First-principles data

Ba2LaRuO6 (R-3), O-site Cl (Cl_{O}), site fraction 1/18
functional: r2SCAN meta-GGA
remark: not the ground state
substitution energy: 1.4 eV

tetragonal strontium molybdate, Sr-site Ir (Ir_{Sr}), site fraction 1/4
functional: r2SCAN meta-GGA
substitution energy: 9.6 eV

WPt6Au (P4/mmm), Au-site Ga (Ga_{Au}), site fraction 1/4
functional: HSE06 hybrid DFT
substitution energy: -2.1 eV

In5GaAs2Sb4 (Cm), In-site Sn (Sn_{In}) (site 2 of 5), site fraction 1/15
functional: HSE06 hybrid DFT
remark: doubtful
substitution energy: 0.8 eV

HfTaMn2 (P4/mmm), Hf-site Zr (Zr_{Hf}), site fraction 1/8
functional: DFT (PBEsol)
substitution energy: 0.2 eV

SnGeTe2 (Pm), Ge-site Pb (Pb_{Ge}) (site 2 of 2), site fraction 1/8
functional: r2SCAN+rVV10+SOC
remark: doubtful: it includes the strain energy of another functional's geometry
substitution energy: -0.7 eV

Ca2MgCu4Si3 (P-4m2), Si-site Sb (Sb_{Si}) (4-fold site), site fraction 1/12
functional: r2SCAN meta-GGA
substitution energy: -0.6 eV

MgScRhIn3 (Pmma), Sc-site Ta (Ta_{Sc}), site fraction 1/4
functional: r2SCAN+SOC
remark: doubtful: it includes the strain energy of another functional's geometry
substitution energy: 3.0 eV